Calculated properties

## HfI4 on an otherwise clean Ir(111) surface, intact molecule, surface coverage 0.98 nm^-2
rev-vdW-DF2 results
remark: partly dissociated, with a bond stretched by over 18%; at best metastable, as a reacted form is lower in r2SCAN+rVV10
shortest bond from adsorbate Hf to surface Ir: 2.48 Å